First-principles data

DFT (LDA) predicts that the Sr-Mn-In compound SrMnIn₂ (I4/mmm) (remark: not the ground state) has a V/N of 24.6 Å3/atom. GW (G0W0@PBE) predicts that ordered Cs₀.₅Li₀.₅I (P3̄m1) has a computed lowest direct bandgap of 5.128 eV. DFT-PBE predicts that IrSe2 (Pa-3) has a density of 10.27 g cm⁻³, an average nearest-neighbor distance of 2.520 Å, an a-axis lattice constant of 6.095 Å and an average nearest-neighbor distance at the 6-coordinate Ir site of 2.520 Å. hybrid DFT (HSE06) gives the manganese sulfide MnS (P6₃/mmc) (at 10 GPa) a total magnetic moment per atom of 0.00 μB/atom. MACE-MPA-0 (machine-learned potential) predicts that the Pt-Cu compound PtCu₂ (Fm3̄m) has a V/N of 16.6 Å3/atom. DFT (r2SCAN) predicts that the Lu-Zr-Pt-Au compound LuZrPtAu₃ (Cm) (at 4 GPa) has a DOS at E_F of 0.334 states/eV per atom. DFT (r2SCAN) predicts that the manganese gold oxide Mn₂Au₅O₆ (P3̄1m) has a maximum spin magnetic moment on a single atom of 3.800 Bohr magnetons. DFT-PBE predicts that brookite (TiO₂) (+3% biaxial strain in the (100) plane) has a softest optical mode frequency at q = 0 (negative if unstable) of 68.97 1/cm. Tersoff (force field) predicts that SiGe (P3m1) has a softest optical mode frequency at q = 0 (negative if unstable) of 78.83 1/cm. DFT (r2SCAN) predicts that rutile MoO2 (P42/mnm) (+3.6% uniaxial strain along [001]) has a total magnetic moment per atom of 0.67 μB/atom. hybrid DFT (HSE06) gives ordered Ge₀.₇₅Si₀.₂₅ (R3m) (-1% biaxial strain in the (10-10) plane) a computed lowest direct bandgap of 0.864 eV. PET-OMat-S (machine-learned potential) predicts that Li3FeF6 (R-3) has a V/N of 10.9 Å3/atom.